First-principles data

Within LAK on r²SCAN geometries, an In atom (bonded to 5 O; 3.67 Å from the defect) at interstitial H (charge +1; as a hydroxyl; nearest metals Zn at 2.4 Å, Zn at 2.5 Å, In at 2.6 Å, In at 2.8 Å and Ga at 3.3 Å) in a-InGaZnO₄ cooled at a rate of 3 × 10¹² K/s (remark: such values missed their lab check, which had only other elements; a learned potential made the glass) is found to have a ¹¹⁵In C_Q of 214 MHz.
Within DFT-r2SCAN, an In atom (bonded to 5 O at 2.06 to 2.22 Å) in amorphous In-Ga-Zn oxide (In:Ga:Zn = 3:1:2) (defect-free, quenched sample 3) (remark: such values missed their lab check, which had only other elements; a learned potential made the glass) is found to have a ¹¹⁵In C_Q of 199 MHz and an EFG asymmetry parameter η of 0.59.